Simulation summary

PET-MAD-S 1.6 (machine-learned potential) predicts that WRe (P3m1, #156) (under an applied pressure of 16 GPa) has a ΔH relative to the CsCl structure type of 229.6 meV atom⁻¹.